{"formula": "Pb6S3SeTe2", "sg": "P3m1, No. 156", "xc": "TASK", "calculated energy band gap [eV]": 1.72}